First-principles data

r2SCAN on HSE06 geometries gives a pair made of sulfur at the oxygen position and lutetium at the hafnium position (S_O–Lu_Hf) in m-hafnium oxide (charge 0, spin 1/2, on the O site with 3 Hf at a mean 2.08 Å, about C1 symmetry, nucleus: O with 3 Hf at 2.06 to 2.23 Å and 1 S at 2.35 Å, 2.35 Å from the atom with the most spin) (remark: this charge is never the stable one; in a test radical the isotropic part was over 25% off the all-electron value) an isotropic ¹⁷O hyperfine constant A_iso of -65.1 MHz and a ¹⁷O dipolar hyperfine coupling T (A∥ = a_iso + 2T) of -45.0 MHz.